Computed values

At the PBEsol level, V3Co4Ge2Si2 (Immm, orthorhombic) shows a lowest optical phonon frequency at Γ (imaginary shown as negative) of 93.30 cm-1.
At the PET-OMAD-S (machine-learned potential) level, Ta2ZnC (R-3m) shows a lowest optical phonon frequency at Γ (imaginary shown as negative) of 124.4 cm-1.
At the PBEsol level, W3C2 (Cmcm, orthorhombic) shows a lowest optical phonon frequency at Γ (imaginary shown as negative) of 47.54 cm-1.
At the PBEsol level, LaAu4Cd3 (P4/mmm, tetragonal) shows a lowest optical phonon frequency at Γ (imaginary shown as negative) of -38.67 cm-1.